DFT results

Formula; Symmetry; Method; CBM effective mass [m_0]
Sn4S6TeSe; R3m; SCAN; 0.38